1. ordered Sc0.25In0.5Ga0.25N (space group P3m1): PBEsol enthalpy of formation -0.53 eV per atom